Computed values

1. rhombohedral Cd₃MnNaP₃ in R3m: r²SCAN+rVV10 calculated band gap 0.10 eV
2. monoclinic PdCl₃ in C2/c: r²SCAN+rVV10 energy of formation -0.57 eV/atom